Calculated properties

According to r²SCAN+rVV10, orthorhombic La3Sb2Se (No. 70) has a band centre from the Fermi level (filled shells, Sb 5p) of -2.34 eV, an electrons per atom (filled shells, Se 4p) of 4.6 and a band centre from the Fermi level (filled shells, Se 4p) of -4.16 eV.
At the r2SCAN level, monoclinic Ca2NiC2 (No. 15) shows a unscreened plasma energy of free electrons of 3.03 eV, a least unscreened plasma energy over polarisations of 1.66 eV, a lowest plasmon of 10.02 eV, a sunlight absorbed by an opaque piece of 60 %, a daylight through a 10 nm film of 53 % and a width of hyperbolic range of 0.19 eV.
At the r2SCAN level, orthorhombic Sc5MnCo6 (No. 71) shows a site moments (Mn) of 3.37 μB.
According to r²SCAN+U, Pb3EuI8 (R-3m) has a mean spins with what they induce (Eu) of 6.96 μB.
At the r²SCAN+rVV10 level, monoclinic Na2DyHoTe4 (No. 10) (remark: 4f levels left out) shows a computed band gap of 1.4 eV.
At the r2SCAN level, rhombohedral PbTiS2 (No. 166) shows a site moments (Ti) of 0.35 μB.
According to r2SCAN, WFeP (P21/m) has a mean Bader basin volume (W) of 13.3 Å³, a mean Bader basin volume (Fe) of 9.6 Å³ and a mean Bader basin volume (P) of 13.0 Å³.
According to r2SCAN, monoclinic NbVFe2Sb2 (No. 6) has a formation energy of -0.2 eV per atom.
At the r2SCAN level, orthorhombic Mn4CuZnN2 (No. 38) shows a states at the Fermi level of 0.27 per eV per atom.
According to r²SCAN+U, A-site-ordered perovskite PrCu3Mn4O12 has an elastic constant (C11) of 347 GPa, an elastic constant (C12) of 147 GPa and an elastic constant (C44) of 113 GPa.
According to r2SCAN, orthorhombic Sr5TaN5 (No. 57) has a bulk over shear modulus of 2.11, a longitudinal sound speed of 4.89 km/s, a transverse sound speed of 2.64 km/s, a mean sound speed of 2.94 km/s, a Debye temperature of 328 K and a minimum lattice thermal conductivity of 0.79 W/(m K).
At the r²SCAN+rVV10 level, orthorhombic Y3AuTe2 (No. 70) shows a nearest neighbours (Y–Au) of 2.90 Å and a nearest neighbours (Y–Te) of 3.05 Å.